Calculated properties

Formula; Space group; System; Theory; Remark; Result
Zr5Pb3Te; P63/mcm; r2SCAN structure; hybrid DFT (HSE06); -; mean Fermi velocity 4.52 ×10⁵ m/s
a-TiO2 with an OH site density of 4.1 sites/nm²; -; "reaction MoCl5 → MoCl4* + Cl* at a full inhibitor layer of butylphosphonic acid (bound by BuPO3H2 + OH* → PC4H10O3* + H2O; 3.4 per nm²), less one molecule per cell,, 1.46 nm² periodic slab, gas held at 10 Pa"; transition-state theory on HSE06-D3(BJ)//r2SCAN+rVV10; "not checked against measurements; from a constrained structure, not a true saddle; one patch of a glass that a learned potential made; the reference layer relaxed to a lower form; with estimated vibrations"; log10 of the rate constant of the reaction from the adsorbed state in s⁻¹ (400 °C) 4.2